Within r2SCAN+U shifted to the HSE06 gap, Rb2Mn(SO4)2·6H2O (space group P2_1/c) is found to have a refractive index n (λ → ∞) of 1.50, a high-frequency dielectric constant of 2.25, a refractive index at 589 nm of 1.51, an optical birefringence (λ → ∞) of 0.011, a birefringence at 589 nm of 0.011 and a νd of 81. Experiment gives Rb2Mn(SO4)2·6H2O (P21/c) a refractive index of 1.4831 (single crystal, at 535 nm, middle principal value, 298 K, prism method) and a size of the birefringence of 0.014 (monoclinic Tutton's salt, single crystal, at 589 nm). Rb2La2NpS6 (space group C2/m) was studied in r2SCAN+rVV10 shifted to the HSE06 gap, where its refractive index n (λ → ∞) equals 2.07, its high-frequency dielectric constant equals 4.27, its refractive index at 589 nm equals 2.15, its optical birefringence (λ → ∞) equals 0.155, its birefringence at 589 nm equals 0.189 and its νd equals 16. Within r2SCAN+rVV10 shifted to the HSE06 gap, C16H14N2O3S2 (space group P-1) is found to have a refractive index n (λ → ∞) of 1.84, a high-frequency dielectric constant of 3.37, a refractive index at 589 nm of 1.90, an optical birefringence (λ → ∞) of 0.329, a birefringence at 589 nm of 0.392 and a νd of 16. Within r2SCAN shifted to the HSE06 gap, Pu(TeO3)2 (space group P21/c) is found to have a refractive index n (λ → ∞) of 2.11, a high-frequency dielectric constant of 4.47, a refractive index at 589 nm of 2.19, an optical birefringence (λ → ∞) of 0.102, a birefringence at 589 nm of 0.119 and a νd of 16. Within r2SCAN+rVV10 shifted to the HSE06 gap, C6H38B2MgN18 (space group R-3) is found to have a refractive index n (λ → ∞) of 1.62, a high-frequency dielectric constant of 2.64, a refractive index at 589 nm of 1.64, an optical birefringence (λ → ∞) of 0.024, a birefringence at 589 nm of 0.023 and a νd of 45. CuNbO3 (space group Pnma) was studied in r2SCAN shifted to the HSE06 gap, where its refractive index n (λ → ∞) equals 3.00, its high-frequency dielectric constant equals 9.02, its refractive index at 589 nm equals 3.34, its optical birefringence (λ → ∞) equals 0.135, its birefringence at 589 nm equals 0.735 and its direct optical absorption onset E_onset at 1 μm⁻¹ equals 1.47 eV. Within r2SCAN+rVV10 shifted to the HSE06 gap, CsIrTe2 (space group R3m) is found to have a refractive index n (λ → ∞) of 3.20, a high-frequency dielectric constant of 10.2, a refractive index at 589 nm of 4.58, an optical birefringence (λ → ∞) of 0.533, a birefringence at 589 nm of 1.665 and a direct optical absorption onset E_onset at 1 μm⁻¹ of 1.82 eV. C14H14O3 (space group P-1) was studied in r2SCAN+rVV10 shifted to the HSE06 gap, where its refractive index n (λ → ∞) equals 1.92, its high-frequency dielectric constant equals 3.68, its refractive index at 589 nm equals 2.06, its optical birefringence (λ → ∞) equals 0.656, its birefringence at 589 nm equals 0.895 and its direct optical absorption onset E_onset at 1 μm⁻¹ equals 2.88 eV. Within r2SCAN+rVV10 shifted to the HSE06 gap, Cs2NaSe2 (space group C2/m) is found to have a refractive index n (λ → ∞) of 2.00, a high-frequency dielectric constant of 4.00, a refractive index at 589 nm of 2.23, an optical birefringence (λ → ∞) of 0.158, a birefringence at 589 nm of 0.353 and a direct optical absorption onset E_onset at 1 μm⁻¹ of 2.14 eV. RaGaH5 (space group P21) was studied in r2SCAN shifted to the HSE06 gap, where its refractive index n (λ → ∞) equals 1.88, its high-frequency dielectric constant equals 3.52, its refractive index at 589 nm equals 1.93, its optical birefringence (λ → ∞) equals 0.009, its birefringence at 589 nm equals 0.010 and its νd equals 25. Within r2SCAN shifted to the HSE06 gap, MgTeO3 (space group Pnma) is found to have a refractive index n (λ → ∞) of 1.94, a high-frequency dielectric constant of 3.74, a refractive index at 589 nm of 1.98, an optical birefringence (λ → ∞) of 0.078, a birefringence at 589 nm of 0.084 and a νd of 29. Within r2SCAN+rVV10 shifted to the HSE06 gap, CsScP2SeS6 (space group C2) is found to have a refractive index n (λ → ∞) of 2.22, a high-frequency dielectric constant of 4.92, a refractive index at 589 nm of 2.33, an optical birefringence (λ → ∞) of 0.144, a birefringence at 589 nm of 0.195 and a νd of 14. Within r2SCAN shifted to the HSE06 gap, Na3CuTi2S6 (space group C2/m) is found to have a refractive index n (λ → ∞) of 3.24, a high-frequency dielectric constant of 10.5, a refractive index at 589 nm of 2.64, an optical birefringence (λ → ∞) of 0.981, a birefringence at 589 nm of 0.234 and a direct optical absorption onset E_onset at 1 μm⁻¹ of 1.21 eV. Within r2SCAN+rVV10 shifted to the HSE06 gap, K3I2Br (space group Immm) is found to have a refractive index n (λ → ∞) of 1.69, a high-frequency dielectric constant of 2.86, a refractive index at 589 nm of 1.73, an optical birefringence (λ → ∞) of 0.002, a birefringence at 589 nm of 0.002 and a νd of 30. Within r2SCAN shifted to the HSE06 gap, Sr3Pb(CO3)4 (space group R32) is found to have a refractive index n (λ → ∞) of 1.67, a high-frequency dielectric constant of 2.79, a refractive index at 589 nm of 1.69, an optical birefringence (λ → ∞) of 0.154, a birefringence at 589 nm of 0.164 and a νd of 43. Ca2SiO4 (space group C2/c) was studied in r2SCAN shifted to the HSE06 gap, where its refractive index n (λ → ∞) equals 1.68, its high-frequency dielectric constant equals 2.81, its refractive index at 589 nm equals 1.69, its optical birefringence (λ → ∞) equals 0.016, its birefringence at 589 nm equals 0.016 and its νd equals 58. Experiment gives Ca2SiO4 (larnite, P21/c) a size of the birefringence of 0.023 (at 589 nm). Experiment gives Ca2SiO4 (β (larnite), P21/c) a refractive index of 1.715 (at 589 nm). Within r2SCAN shifted to the HSE06 gap, HgAl2Se4 (space group Fd-3m) is found to have a refractive index n (λ → ∞) of 2.85, a high-frequency dielectric constant of 8.11, a refractive index at 589 nm of 3.13, a direct optical absorption onset E_onset at 1 μm⁻¹ of 1.43 eV, a calculated E_onset − Eg of 0.06 eV and a direct optical absorption onset E_onset at 10 μm⁻¹ of 2.50 eV. Within r2SCAN shifted to the HSE06 gap, Ra3SrCa2Mo2O12 (space group P-4m2) is found to have a refractive index n (λ → ∞) of 2.14, a high-frequency dielectric constant of 4.59, a refractive index at 589 nm of 2.23, an optical birefringence (λ → ∞) of 0.001, a birefringence at 589 nm of 0.001 and a νd of 18. Within r2SCAN shifted to the HSE06 gap, YAgS2 (space group Pnma) is found to have a refractive index n (λ → ∞) of 2.46, a high-frequency dielectric constant of 6.04, a refractive index at 589 nm of 2.61, an optical birefringence (λ → ∞) of 0.073, a birefringence at 589 nm of 0.095 and a νd of 13. Within r2SCAN shifted to the HSE06 gap, Li2Hg2TeO6 (space group C2/m) is found to have a refractive index n (λ → ∞) of 2.01, a high-frequency dielectric constant of 4.06, a refractive index at 589 nm of 2.07, an optical birefringence (λ → ∞) of 0.293, a birefringence at 589 nm of 0.328 and a νd of 24. Within r2SCAN shifted to the HSE06 gap, Cu6GeWSe8 (space group P6_3mc) is found to have a refractive index n (λ → ∞) of 2.91, a high-frequency dielectric constant of 8.46, a refractive index at 589 nm of 3.37, an optical birefringence (λ → ∞) of 0.004, a birefringence at 589 nm of 0.018 and a direct optical absorption onset E_onset at 1 μm⁻¹ of 1.40 eV. Ni5(TeO3)4Cl2 (space group C2/c) was studied in r2SCAN+U+rVV10 shifted to the HSE06 gap, where its refractive index n (λ → ∞) equals 2.03, its high-frequency dielectric constant equals 4.13, its refractive index at 589 nm equals 2.09, its optical birefringence (λ → ∞) equals 0.101, its birefringence at 589 nm equals 0.114 and its νd equals 26. Mg3ZnCl8 (space group R-3m) was studied in r2SCAN+rVV10 shifted to the HSE06 gap, where its refractive index n (λ → ∞) equals 1.74, its high-frequency dielectric constant equals 3.02, its refractive index at 589 nm equals 1.76, its optical birefringence (λ → ∞) equals 0.029, its birefringence at 589 nm equals 0.031 and its νd equals 51. AgGa5Te8 (space group P-42m) was studied in r2SCAN+rVV10 shifted to the HSE06 gap, where its refractive index n (λ → ∞) equals 3.12, its high-frequency dielectric constant equals 9.71, its refractive index at 589 nm equals 3.44, its optical birefringence (λ → ∞) equals 0.040, its birefringence at 589 nm equals 0.379 and its direct optical absorption onset E_onset at 1 μm⁻¹ equals 1.13 eV. AgZnF3 (space group Pm-3m) was studied in r2SCAN shifted to the HSE06 gap, where its refractive index n (λ → ∞) equals 1.63, its high-frequency dielectric constant equals 2.65, its refractive index at 589 nm equals 1.65, its νd equals 53, its direct optical absorption onset E_onset at 1 μm⁻¹ equals 4.91 eV and its calculated E_onset − Eg equals 1.09 eV. GdInF6 (space group Fm-3m) was studied in r2SCAN shifted to the HSE06 gap, where its refractive index n (λ → ∞) equals 1.38, its high-frequency dielectric constant equals 1.91, its refractive index at 589 nm equals 1.39, its νd equals 88, its direct optical absorption onset E_onset at 1 μm⁻¹ equals 8.25 eV and its calculated E_onset − Eg equals 0.30 eV. Within r2SCAN shifted to the HSE06 gap, EuIr2P2 (space group P3_221) is found to have a refractive index n (λ → ∞) of 5.46, a high-frequency dielectric constant of 29.8, a refractive index at 589 nm of 4.16, an optical birefringence (λ → ∞) of 0.442, a birefringence at 589 nm of 0.487 and a direct optical absorption onset E_onset at 1 μm⁻¹ of 0.70 eV. Within r2SCAN+U shifted to the HSE06 gap, Ba3GdFe2O9 (space group P3m1) is found to have a refractive index n (λ → ∞) of 3.24, a high-frequency dielectric constant of 10.5, a refractive index at 589 nm of 2.49, an optical birefringence (λ → ∞) of 0.032, a birefringence at 589 nm of 0.251 and a direct optical absorption onset E_onset at 1 μm⁻¹ of 0.93 eV. Within r2SCAN+rVV10 shifted to the HSE06 gap, RbCu2TaSe4 (space group Ama2) is found to have a refractive index n (λ → ∞) of 2.45, a high-frequency dielectric constant of 6.02, a refractive index at 589 nm of 2.67, an optical birefringence (λ → ∞) of 0.088, a birefringence at 589 nm of 0.108 and a direct optical absorption onset E_onset at 1 μm⁻¹ of 2.79 eV. Within r2SCAN+U shifted to the HSE06 gap, PdCrF6 (space group R-3) is found to have a refractive index n (λ → ∞) of 1.95, a high-frequency dielectric constant of 3.82, a refractive index at 589 nm of 2.18, an optical birefringence (λ → ∞) of 0.157, a birefringence at 589 nm of 0.366 and a direct optical absorption onset E_onset at 1 μm⁻¹ of 2.42 eV. K2NaUBr6 (space group P2_1/c) was studied in r2SCAN+U shifted to the HSE06 gap, where its refractive index n (λ → ∞) equals 1.75, its high-frequency dielectric constant equals 3.06, its refractive index at 589 nm equals 1.80, its optical birefringence (λ → ∞) equals 0.005, its birefringence at 589 nm equals 0.005 and its νd equals 19. Within r2SCAN+rVV10 shifted to the HSE06 gap, Cs2Rb2CdP2 (space group R-3m) is found to have a refractive index n (λ → ∞) of 2.28, a high-frequency dielectric constant of 5.22, a refractive index at 589 nm of 2.82, an optical birefringence (λ → ∞) of 0.461, a birefringence at 589 nm of 0.873 and a direct optical absorption onset E_onset at 1 μm⁻¹ of 2.10 eV.